GGA-PBEsol predicts that LaNi (No. 63) has a V/N of 21.7 Å3/atom.